Simulation summary

HSE12s gives the (100) surface of ScNi2Al2 (P4/nmm) (7.6 Å film) (remark: doubtful: it includes the strain energy of another functional's geometry) a surface energy of 1.7 J/m2. DFT (PBEsol) gives the Ti₂TaMo₂(0001) surface (#166) (thickness t = 13.9 Å) a surface energy of 2.5 J/m2. DFT (PBEsol) predicts that the HfZr₃VN₅(110) surface (#107) (thickness t = 6.7 Å) (remark: not the ground state) has a surface energy of 1.5 J/m2. HSE06 hybrid DFT gives the PdAg₂(001) surface (#139) (thickness t = 11.8 Å) (remark: doubtful: it includes the strain energy of another functional's geometry) a surface energy of 0.8 J/m2. PET-OMAD-S (machine-learned potential) gives the TiNbSi₄(100) surface (#12) (thickness t = 20.4 Å) a surface energy of 1.5 J/m2. r2SCAN meta-GGA predicts that the NiGe₄(101) surface (#125) (thickness t = 3.8 Å) (remark: doubtful) has a surface energy of 0.6 J/m2. HSE06 hybrid DFT gives the BiAlTe₃(010) surface (#11) (thickness t = 16.6 Å) (remark: doubtful: it includes the strain energy of another functional's geometry) a surface energy of 0.1 J/m2. r2SCAN+SOC predicts that the IrPd₃(100) surface (#139) (thickness t = 5.8 Å) (remark: doubtful: it includes the strain energy of another functional's geometry) has a surface energy of 2.0 J/m2. DFT-LDA predicts that the Ga₅NAs₄(100) surface (#44) (thickness t = 3.8 Å) (remark: doubtful: it includes the strain energy of another functional's geometry) has a surface energy of 0.7 J/m2. DFT-LDA gives the Mg₄ZnSe₅(11-20) surface (#160) (thickness t = 6.2 Å) (remark: doubtful: it includes the strain energy of another functional's geometry) a surface energy of 0.6 J/m2. DFT-LDA predicts that the (100) surface of Hg4ZnS5 (I-4m2) (6.1 Å film) (remark: doubtful: it includes the strain energy of another functional's geometry) has a surface energy of 0.5 J/m2. PET-OMAD-S (machine-learned potential) gives the barium hydride nitride(11-20) surface (#164) (thickness t = 5.8 Å) a surface energy of 0.6 J/m2. r2SCAN meta-GGA predicts that the CaAuP(11-20) surface (#194) (thickness t = 6.3 Å) has a surface energy of 1.0 J/m2. rev-vdW-DF2 gives the (100) surface of TaNb4Ge3 (I4/mcm) (10.1 Å film) (remark: doubtful: it includes the strain energy of another functional's geometry) a surface energy of 2.6 J/m2. HISS+SOC predicts that the (010) surface of BaPbHgO2Br2 (Cm) (6.2 Å film) (remark: doubtful: it includes the strain energy of another functional's geometry) has a surface energy of 0.3 J/m2. BEEF-vdW predicts that the Cu₄MnTe₄(001) surface (#121) (thickness t = 11.8 Å) (remark: doubtful: it includes the strain energy of another functional's geometry) has a surface energy of 0.4 J/m2. r2SCAN meta-GGA gives the (10-10) surface of Mg3La3IrPd2 (P-62m) (19.4 Å film) (remark: doubtful: it includes the strain energy of another functional's geometry) a surface energy of 1.0 J/m2. rev-vdW-DF2 gives the BaCa₂Sn(001) surface (#63) (thickness t = 18.0 Å) (remark: doubtful: it includes the strain energy of another functional's geometry) a surface energy of 0.6 J/m2. SevenNet-0 (machine-learned potential) gives the Lu₂Zr₂O₇(110) surface (#12) (thickness t = 16.3 Å) a surface energy of 1.1 J/m2. optB88-vdW gives the CrRh₅(10-10) surface (#189) (thickness t = 4.0 Å) (remark: doubtful: it includes the strain energy of another functional's geometry) a surface energy of 2.8 J/m2. HSE06 hybrid DFT predicts that the In₃PSb₂(11-20) surface (#164) (thickness t = 4.0 Å) (remark: doubtful: it includes the strain energy of another functional's geometry) has a surface energy of 0.2 J/m2. r2SCAN meta-GGA gives the Be₂CdSe₃(010) surface (#43) (thickness t = 17.4 Å) a surface energy of 0.4 J/m2. DFT (PBEsol) predicts that the yttrium orthoniobate(010) surface (#13) (thickness t = 5.4 Å) has a surface energy of 1.4 J/m2. PET-OMat-S (machine-learned potential) gives the HfTa₄Si₃(101) surface (#140) (thickness t = 4.5 Å) a surface energy of 2.0 J/m2.